## Na2SnGeI6 in R3
HSE06 hybrid DFT results
harmonic mean of the directional hole effective masses: 0.432 mₑ
G_VRH: 3.46 GPa
Young's modulus E in the Hill approximation: 8.48 GPa
elastic stiffness constant C11: 10.35 GPa
elastic stiffness constant C12: 3.96 GPa
elastic stiffness constant C13: 2.86 GPa

## Ga2Al3Sb3As2 in Imm2, orthorhombic
DFT (PBEsol) results
harmonic mean of the directional hole effective masses: 0.257 mₑ
G_VRH: 33.66 GPa
Young's modulus E in the Hill approximation: 84.91 GPa
Poisson's ratio νH in the Hill approximation: 0.261
Vickers hardness (empirical model): 5.082 GPa

## La2CN2O2 in P-3m1
r2SCAN meta-GGA results
remark: doubtful
harmonic mean of the directional hole effective masses: 2.104 mₑ

## GaAlB2N4 in Amm2
r2SCAN meta-GGA results
harmonic mean of the directional hole effective masses: 0.615 mₑ

## potassium germyl in P2_1/m, monoclinic
SG4 results
harmonic mean of the directional hole effective masses: 1.412 mₑ
G_VRH: 8.08 GPa
Young's modulus E in the Hill approximation: 19.85 GPa
Poisson's ratio νH in the Hill approximation: 0.229
vL (polycrystal): 3.116 km/s
transverse elastic wave velocity in the polycrystal: 1.847 km/s

## CaInAlCl4F2 in C2, monoclinic
HSE06 hybrid DFT results
remark: doubtful
harmonic mean of the directional hole effective masses: 3.199 mₑ

## Bi4P2S3 in P-3m1
r2SCAN+rVV10 results
remark: doubtful
harmonic mean of the directional hole effective masses: 1.468 mₑ

## AuSiAs in R3m, rhombohedral
OFR2 results
harmonic mean of the directional hole effective masses: 0.265 mₑ

## In4AlP4As in I-4m2
SCAN+rVV10 results
harmonic mean of the directional hole effective masses: 0.191 mₑ

## Li2BeSiSe4 in I-4, tetragonal
DFT (PBEsol) results
harmonic mean of the directional hole effective masses: 0.452 mₑ
G_VRH: 19.72 GPa
Young's modulus E in the Hill approximation: 51.38 GPa
elastic stiffness constant C11: 67.67 GPa
elastic stiffness constant C12: 25.07 GPa

## CuAgWS4 in I222, orthorhombic
rVV10 results
harmonic mean of the directional hole effective masses: 1.011 mₑ
G_VRH: 16.77 GPa
Young's modulus E in the Hill approximation: 42.07 GPa
frequency of the highest optical mode at Γ in the computed cell: 431.7 1/cm
mixing energy relative to Cu2WS4 and Ag2WS4 in the I-42m structure: -5.560 meV/atom
Poisson's ratio νH in the Hill approximation: 0.254

## Sr3In2O6 in I4/mmm, tetragonal
r2SCAN meta-GGA results
harmonic mean of the directional hole effective masses: 0.876 mₑ

## SrAg2S2 in I4/mmm
MN15-L results
harmonic mean of the directional hole effective masses: 0.685 mₑ

## SrMgCdH6 in P312
r2SCAN meta-GGA results
harmonic mean of the directional hole effective masses: 0.671 mₑ
frequency of the highest optical mode at Γ in the computed cell: 1327 1/cm

## KInSe2 in P-3m1, trigonal
vdW-DF3-opt1 results
harmonic mean of the directional hole effective masses: 0.584 mₑ
G_VRH: 22.55 GPa
Young's modulus E in the Hill approximation: 57.22 GPa
elastic stiffness constant C11: 76.60 GPa
elastic stiffness constant C12: 29.72 GPa

## YGaCO in R-3m, rhombohedral
DFT-LDA results
harmonic mean of the directional hole effective masses: 0.295 mₑ